First-principles data

Ba4In2Te2S5 (space group P4/mbm, no. 127) by DFT-HSE06 => calculated smallest valence-to-conduction band separation at the same k-point 2.94 eV, calculated SOC-corrected band gap 2.75 eV
CaYScO4 (space group Pnma, no. 62) by DFT-HSE06 => calculated smallest valence-to-conduction band separation at the same k-point 5.16 eV, calculated SOC-corrected band gap 5.15 eV
Cu2BeSnS4 (space group I-4, no. 82) by DFT-HSE06 => calculated smallest valence-to-conduction band separation at the same k-point 1.74 eV
Ca4IrO6 (space group R-3c, no. 167) by DFT-HSE06 => calculated smallest valence-to-conduction band separation at the same k-point 1.34 eV
ErCuOS (space group R-3m) by DFT-HSE06 (remark: 4f levels left out) => calculated smallest valence-to-conduction band separation at the same k-point 2.77 eV
Mg2CdSe3 (space group Cc, no. 9) by DFT-HSE06 => calculated smallest valence-to-conduction band separation at the same k-point 2.89 eV, calculated SOC-corrected band gap 2.76 eV
calcium-ferrite-type CaGa2O4 (space group Pnma, no. 62) by DFT-HSE06 => calculated smallest valence-to-conduction band separation at the same k-point 5.19 eV, volumetric mass density 5.63 g/cm³, energy relative to competing phases 43 meV per atom
ZrWTeO8 (space group P1) by DFT-HSE06 => calculated smallest valence-to-conduction band separation at the same k-point 3.54 eV, calculated SOC-corrected band gap 3.21 eV